Computed values

Calculations on the (01-12) face of BaNi3V2O8(OH)2 (R-3m) (H-terminated, with a half-occupied layer of Ni and O beneath, from the bulk band edges) with r2SCAN+U yield an ionisation energy of 5.49 eV.
Calculations on the (001) face of β-barium tetraborate (terminated by 4 O, with BaB4O3 beneath, from the bulk band edges) with HSE yield an ionisation energy of 7.81 eV.
Calculations on the (10-4) surface of Ge7Si9 (P1) (ending in Ge3Si5 over Ge4Si4, from the bulk band edges) with HSE yield an ionisation energy of 5.07 eV.
With HSE, we obtain for the (010) surface of IrSiTe (P21/c) (ending in Si over Te, from the bulk band edges) an ionisation energy of 5.72 eV.
With r2SCAN+rVV10, we obtain for the (100) surface of BaDy2S4 (Pnma) (ending in Ba over S, from the bulk band edges) (remark: 4f levels left out) an ionisation energy of 4.53 eV.
Calculations on the (110) surface of Ga2Se3 (I41md) (ending in half a plane of Ga2Se2 over Se, from the bulk band edges) with HSE yield an ionisation energy of 6.04 eV.
With r2SCAN+rVV10, we obtain for the (110) face of KAlTe2 (I4/mcm) (terminated by a half-occupied layer of K, with Te beneath, from the bulk band edges) an ionisation energy of 3.42 eV.
With HSE, we obtain for the (001) face of Sr6Mg7H26 (C2/m) (Sr-terminated, with 2 H beneath, from the bulk band edges) an ionisation energy of 5.09 eV.
With HSE, we obtain for the (010) face of La4N2S3 (Pnnm) (S-terminated, with La beneath, from the bulk band edges) an ionisation energy of 4.93 eV.
With HSE, we obtain for the (11-1) surface of KMo2O2(PO4)(P2O7) (C2/c) (ending in half a plane of K over O, from the bulk band edges) an ionisation energy of 5.91 eV.
With r2SCAN+rVV10, we obtain for the (010) face of C16H26Cu2N4O12 (P-1) (H-terminated, with O (out of HO), 2 H, HO (out of H2O), 4 H (out of 6 H), C, HO (out of H2O) and H beneath, from the bulk band edges) an ionisation energy of 5.14 eV.
With r2SCAN+U, we obtain for the (011) face of ScMoO4 (Pbcn) (O-terminated, with O and 2 O beneath, from the bulk band edges) an ionisation energy of 5.81 eV.